First-principles data

r2SCAN+rVV10 gives LaLuAg2Te4 (Cmm2, no. 35) a formation energy of -1.07 eV/atom.
r²SCAN gives Pb3Ti3O6(BO3)2 (P31m, no. 157) a formation energy of -2.52 eV/atom.
r²SCAN predicts that Pb2Si5N8 (Pmn2_1, no. 31) has a formation energy of -0.93 eV/atom.
r²SCAN predicts that ThNi2B6 (Immm, no. 71) has a formation energy of -0.40 eV/atom.
r²SCAN predicts that K2SO3 (P-3m1) has a formation energy of -1.86 eV/atom. Measurements on it find a formation enthalpy of -266.9 kcal/mol (298 K).
r2SCAN+rVV10 gives LiCuMgTe2 (P3m1, no. 156) a formation energy of -0.71 eV/atom.
r²SCAN predicts that LaZnGa3 (I-4m2, no. 119) has a formation energy of -0.59 eV/atom.
r²SCAN gives LiBF4 (lithium fluoroborate) (P2_1/m, no. 11) a formation energy of -3.12 eV/atom. Experiment gives LiBF4 (P3121) a formation enthalpy of -1876 kJ/mol (298 K).
r²SCAN predicts that BaIr4As12 (Im-3) has a formation energy of -0.54 eV/atom.
GGA-PBE gives Rh2FeGa (Fm-3m) a formation energy of -0.42 eV/atom.
r²SCAN gives Li4Cu3Ti2O9 (C2/m, no. 12) a formation energy of -2.10 eV/atom.
GGA-PBEsol predicts that K3BiS3 (P2_13, no. 198) has a formation energy of -0.97 eV/atom.
r²SCAN gives La3IrPt2Sn3 (P-62m) a formation energy of -1.11 eV/atom.
r²SCAN predicts that TcIr7 (Fm-3m, no. 225) has a formation energy of -0.07 eV/atom.
r²SCAN gives BaZn(BO3)F (P-6, no. 174) a formation energy of -2.81 eV/atom.
r²SCAN gives BaPb2Bi2Sb2 (R-3m, no. 166) a formation energy of -0.44 eV/atom.
r²SCAN predicts that Na2Pd3AgIn2 (P-4m2) has a formation energy of -0.31 eV/atom.
r²SCAN gives ZrSnTe (P4/nmm, no. 129) a formation energy of -0.78 eV/atom.
r²SCAN gives MgHgIn (I4mm, no. 107) a formation energy of -0.07 eV/atom.
r2SCAN+rVV10 predicts that BaPbS2 (P4/mmm, no. 123) has a formation energy of -1.54 eV/atom.
r²SCAN predicts that LiSrCo4P4 (P4/mmm, no. 123) has a formation energy of -0.72 eV/atom.
r2SCAN+rVV10 gives Y2MgCBr4 (R-3m, no. 166) a formation energy of -1.61 eV/atom.
r²SCAN gives SrHBr (strontium hydride bromide) (P4/nmm, no. 129) a formation energy of -1.61 eV/atom.
r²SCAN gives Ba3PbN (P4/mmm, no. 123) a formation energy of -0.68 eV/atom.
r2SCAN+rVV10 gives CuGaTe2 (copper gallium telluride) (Pna2_1, no. 33) a formation energy of -0.31 eV/atom. Measurements on CuGaTe2 (I-42d) find a formation enthalpy of -168.2 kJ/mol, or -0.4358 eV/atom.
r2SCAN+rVV10 predicts that KSnBi (P6_3mc, no. 186) has a formation energy of -0.35 eV/atom.
r²SCAN gives LaRhP (I41md) a formation energy of -1.40 eV/atom.
r²SCAN gives CaPt3P (P4mm, no. 99) a formation energy of -0.97 eV/atom.
r2SCAN+rVV10 predicts that AlBrCl (C2/m, no. 12) has a formation energy of -1.28 eV/atom.
r2SCAN+rVV10 gives AgPt2S3 (P63mc) a formation energy of -0.40 eV/atom.
DFT-LDA predicts that PdCd2 (Pnma) has a formation energy of -0.33 eV/atom.
r2SCAN+rVV10 predicts that CsCrI3 (cesium chromium triiodide) (Pm-3m, no. 221) has a formation energy of -1.08 eV/atom.